Computed values

## intergranular diffusion of Cu in fcc Rh along the (321)[-111] symmetric tilt CSL boundary (Σ7)
RPBE results
remark: the same calculation in r2SCAN missed its lab check; may depend on the cell's width
activation energy in the easiest direction minus the bulk's: -1.49 eV
activation energy in the easiest direction minus the bulk's, plus the segregation energy: -1.66 eV

## Si self-diffusion along the Σ19 (331)[1-10] symmetric tilt grain boundary in diamond-cubic Si, charge 0
DD-PBE0 results
remark: not checked against measurements; not relaxed in its magnetic state; its electronic state is unsure
activation energy in the easiest direction minus the bulk's: -1.23 eV

## Nb diffusion along the Σ7 (321)[-111] symmetric tilt grain boundary in bcc Mo
PBEsol results
remark: the same calculation in r2SCAN missed its lab check; may depend on the cell's width
activation energy in the easiest direction minus the bulk's: -1.17 eV
activation energy in the easiest direction minus the bulk's, plus the segregation energy: -1.44 eV